Computed values

formula  symmetry  method  theoretical min. direct gap [eV]
Cu2 Ra1 S2  No. 69  r2SCAN  1.20
Ce3 O12 Y4  No. 2  HSE06  3.83
Al2 In1 Na1 S4  No. 124  r2SCAN  0.77
Cu2 S7 W1  No. 4  r2SCAN+rVV10  2.02